Simulation summary

The neutral In vacancy (V_In) in InNiGe in #216 (24-atom host supercell, chemical potentials taken from the elemental phases) was studied in DFT-PBEsol (remark: doubtful), where its defect formation energy equals 1.88 eV.

Within DFT-r2SCAN, the InSiO3(11-20) surface in #162 (7.1 Å slab) is found to have a theoretical band gap of 2.74 eV.

the AgCuAl4(11-20) surface in #156 (4.2 Å slab) was studied in DFT-r2SCAN (remark: doubtful: the cells may differ in a second way, such as a distortion that only some of them made, so their differences needn't come from the stated change), where its density of states within about 0.2 eV of the Fermi level equals 0.435 states/eV per atom.

A neutral Ti-on-Te antisite (next to 3 Mn) in TiMnTe4 in P-3m1 (24-atom cell) was studied in r²SCAN+rVV10 (remark: doubtful), where its density of states within about 0.4 eV of the Fermi level equals 0.447 states/eV per atom, its spin polarisation near the Fermi level equals 27.06 %, its net spin moment of the cell equals 11.84 μB and its largest spin moment on one atom equals 3.713 μB.

Within DFT-HSE06, Ga at the Zn position (Ga_Zn) (site 2 of 2) in Cs2Zn3S4 in #72 (1 of 12 replaced) is found to have a substitution energy of 1.59 eV.

Cl at the O position (Cl_O) in BaSrO2 in #187 (1 of 18 replaced) was studied in DFT-r2SCAN, where its lattice constant a equals 3.700 Å, its lattice constant c equals 6.513 Å, its mean distance from the doped site to its 6 nearest neighbours equals 2.909 Å and its change in volume per atom equals 3.083 %.

Li at the Pd position (Li_Pd) (4-fold site) in La2Pd3CuAl4 in #115 (1 of 12 replaced) was studied in OFR2 (remark: doubtful: it includes the strain energy of another functional's geometry), where its substitution energy equals 1.66 eV.

Within DFT-r2SCAN, the IrP2(010) surface in #14 (14.5 Å slab) is found to have a mean distance to the nearest neighbour of 2.243 Å, a distance between the film's outermost nuclei of 13.15 Å and a shortest distance between two atoms of 2.190 Å.

The (001) surface of Nb6Mn5Ru in Immm (6.5 Å film) was studied in MS-B86bl, where its net moment equals 0.43 μB per atom.

Zr5Sb3P in P63/mcm was studied in DFT-PBEsol, where its density of states within about 0.4 eV of the Fermi level equals 0.558 states/eV per atom.

Within DFT-PBEsol, the Pb2SnS2Te(10-10) surface in #164 (7.4 Å slab) is found to have an ionization potential of 5.07 eV.

the L12-ordered AgCu3(111) surface (4.3 Å slab) was studied in EAM (force field), where its surface energy equals 1.26 J/m².

A neutral As-on-Co antisite (As_Co) (12-fold site) in CrCo5As in #123 (simulation box of 28 atoms) was studied in DFT-HSE06, where its density of states within about 0.4 eV of the Fermi level equals 0.387 states/eV per atom, its spin polarisation near the Fermi level equals -7.97 %, its net spin moment of the cell equals 30.73 μB and its largest spin moment on one atom equals 1.656 μB.

The (101) surface of Y5Sn3 in I4/mcm (13.5 Å film) was studied in DFT (LDA), where its work function equals 3.59 eV.

Within r²SCAN+rVV10, Mg2Cd3S4Te in R3m is found to have an energy of formation of -1.02 eV per atom.

Li4CaSb2 in #166 was studied in PET-MAD-S 1.6 (machine-learned potential), where its volume equals 21.9 Å³ per atom.